Within DFT (PBEsol), YNiAl3 (0 0 1) in Pnma, #62 (15.8 Å thick layer) is found to have an average DOS within approximately ±0.2 eV of the Fermi level of 0.443 states/eV per atom. The (110) surface of RaPo in Fm-3m (12.9 Å film) was studied in r2SCAN meta-GGA, where its E_vac − E_CBM equals 2.50 eV.